Calculated properties

PBEsol run on SiO2: α-quartz with 1 O and 3 H added, and 1 Si removed, structure 5003ff finished: energy from the start = -0.32 eV
HSE06+D3 run on hexagonal In(IO3)3 (indium iodate) (P63) finished: formation energy = -0.51 eV per atom
r2SCAN run on cubic perovskite CsCaCl3 (Pm-3m) finished: theoretical band gap = 6.14 eV
PBE run on La3Bi (Pm-3m), (211) surface finished: surface energy = 0.77 J/m²
r²SCAN, with faces that a learned potential relaxed and DFT didn't run on trigonal Cd2Ti2O (P-3m1), face: (0 0 1) finished: formation energy of a 5 nm particle, from slabs that a learned potential relaxed and DFT didn't = -0.946 eV per atom
r2SCAN run on Al2H3F3 (R-3) finished: formation energy = -1.95 eV per atom
PBEsol run on orthorhombic Cu3ErCa2 (Amm2) finished: formation energy = -0.09 eV per atom
r2SCAN run on rhombohedral LaBa2Li2P2 (R-3m) finished: volume = 30.2 Å³ per atom